Calculated properties

## MgZn4Se4Te in Imm2, (010) face, 4.1 Å thick layer
DFT-HSE06 results
calculated lowest direct band-gap energy E_dir: 2.942 eV

## scheelite-type KTcO4, (001) face, 9.4 Å thick layer
DFT (LDA) results
calculated lowest direct band-gap energy E_dir: 3.412 eV

## CdCN2 in R-3m, (11-20) face, 12.3 Å thick layer
DFT-HSE06 results
calculated lowest direct band-gap energy E_dir: 3.355 eV

## Sn2HfSiO6 in R3, nanosheet, 2-layer slab
HSEsol results
calculated lowest direct band-gap energy E_dir: 4.153 eV

## InGeI3 in Cmcm, (110) face, 4.1 Å thick layer
DFT-r2SCAN results
remark: doubtful: the cell's symmetry or starting geometry may have kept it from a lower structure
calculated lowest direct band-gap energy E_dir: 1.209 eV

## Pb3SnS4 in P2_1/m, (010) face, 8.3 Å thick layer
r2SCAN+rVV10 results
calculated lowest direct band-gap energy E_dir: 1.687 eV

## BaTiV2O8 in P-3m1, (10-10) face, 4.8 Å thick layer
r2SCAN+D3(BJ) results
calculated lowest direct band-gap energy E_dir: 0.352 eV

## AcScTeO6 in P312, (11-20) face, 5.4 Å thick layer
HISS results
calculated lowest direct band-gap energy E_dir: 4.866 eV